Rb2MgFeH6 (space group P-3m1) | MACE-MPA-0+D3(BJ) (machine-learned potential) | elastic stiffness c44 3.48 GPa | Poisson's ratio (Hill) 0.320 | longitudinal acoustic velocity (polycrystalline average) 3.696 km s⁻¹ | polycrystalline shear wave velocity 1.903 km s⁻¹ | θD from elastic constants 263.6 K